{"compound": "Y2S", "space_group": "#129", "method": "r2SCAN", "density ρ [g/cc]": 4.51, "cohesive energy of the solid [eV atom⁻¹]": 5.23}